Calculated properties

Q: What does AM05 give for Be3ZnO3Se in Pm (remark: doubtful)?
A: The compression modulus is 109 GPa.